DFT results

(101) surface of α-cristobalite SiO2 with 4.9 Q³ silanols/nm², band of the C-C stretch of CH bonded to two C and Ru (mixed with the bend of CH bonded to two C and Ru; the higher in wavenumber of 2 such; 2 modes per cell) at the reacting site before the step O-Ru(C5H5)(CO)2* + H2O → O-Ru(OH)(CO)2* + CpH (earlier: RuCpEt(CO)2 binds at O-H and loses Et as C2H6), 1.6 nm² cell by PBEsol => average length of the bonds undergoing the stretching vibration 1.431 Å